We ran HLE16 on LiCuRuBr6 [#146] and found that its onset of strong absorption (10 per μm) is 0.242 eV, its reflectance at 589 nm is 19.74 %, its refractive index at 589 nm is 2.498, its extinction coefficient at 589 nm is 0.462, its refractive index at 193 nm is 1.630 and its extinction coefficient at 193 nm is 0.072.

We ran HSE06 on Rb5ClI4(001) surface [#71] (film thickness 12.7 Å) and found that its calculated smallest direct gap is 4.156 eV.